Computed values

When cubic perovskite calcium hafnium oxide (space group Pm-3m, No. 221) (at 6 GPa) is calculated with HSE06@PBE, the calculated bandgap is 5.5 eV.

We ran DFT-PBEsol on TiTaW2Mo4 (space group P4/mmm, No. 123) (+0.75% biaxial strain in the (001) plane) and found that its strain perpendicular to the (001) plane is -0.535 %.